Simulation summary

monoclinic Rb₂VTeSe₂ (C2/m, no. 12) by r²SCAN+rVV10 => mean electron mass 2.60 m_e
triclinic Na₂Co(SeO₄)₂·2H₂O (P-1, no. 2) by DFT-HSE06 => calculated band gap 4.49 eV
tetragonal Sr₂CuGaO₃S (P4/nmm, no. 129) by DFT-r2SCAN => mean electron mass 0.32 m_e
hexagonal Ca₆AlN₅ (P6₃/mcm, no. 193) by DFT-r2SCAN => electrons per atom (filled shells, Al 3p) 1.1, band centre from the valence band top (filled shells, Al 3p) -2.34 eV, electrons per atom (filled shells, N 2p) 4.8, band centre from the valence band top (filled shells, N 2p) -1.04 eV
Sr2Al2O5 (Ima2) by DFT-r2SCAN => electron mass (along a) 0.49 m_e, electron mass (along b) 0.51 m_e, electron mass (along c) 0.54 m_e
monoclinic Y₃Mg₇Pt₄ (C2/m, no. 12) by DFT-r2SCAN => reflectance (450 nm) 53 %, reflectance (550 nm) 63 %, reflectance (633 nm) 67 %, reflectance (650 nm) 67 %
MgNiP2O7 (P-1) by r²SCAN+U => quadrupole coupling size (Ni) 34.9 MHz, highest NQR line (Ni) 18.4 MHz
AgCoF3 (P-1) by r²SCAN+U => bulk modulus 78 GPa